When RaAuSeF (P4/nmm) is calculated with LDA, the volume is 22 Å³/atom.